Simulation summary

Crystal	Space group	Functional	Remark	Result	experimental value
SiB2O5	I-4	r²SCAN	-	net magnetic moment μ 0.00 Bohr magnetons per atom	-
Y2MgSe4	Fd-3m	r²SCAN+rVV10	-	calculated smallest direct band-gap energy Eg,dir 1.77 eV	-
RuTiF6	R-3	r²SCAN	-	net magnetic moment μ 0.00 Bohr magnetons per atom	-
tetragonal Na3SbS4	P-421c	HSE06	-	formation energy per atom -0.86 eV/atom	-
Al2BaO4	I-4	GGA-PBE	-	mass density 3.71 g/cm³; energy above the lowest-energy combination of other phases 43 meV atom⁻¹; cohesion energy 6.03 eV/atom	Al2BaO4 (P63): density 3.99 g/cm³
LuPbLiO4	Imma	r²SCAN	-	formation energy per atom -2.18 eV/atom	-
SnMnTl2Te4	I-42m	r²SCAN+rVV10	-	maximum local magnetic moment 4.39 μ_B; saturation magnetization 0.00 T; energy gain of the FM state over the most stable alternative spin configuration -17 meV per magnetic atom	-
BaSrF4	P4mm	r²SCAN+rVV10	-	mass density 5.12 g/cm³; energy above the lowest-energy combination of other phases 70 meV atom⁻¹; cohesion energy 5.47 eV/atom	-
MgBrF	Cm	r²SCAN+rVV10	-	net magnetic moment μ 0.00 Bohr magnetons per atom	-
Sn4InCs3	Cmcm	r²SCAN	-	volume per atom 49.2 Å^3/atom	-
LuPrTe3	Cmcm	GGA-PBE	4f moments left out	net magnetic moment μ 0.00 Bohr magnetons per atom	-
Rb2MgC2O6	R-3m	r²SCAN+rVV10	-	calculated smallest direct band-gap energy Eg,dir 5.01 eV	-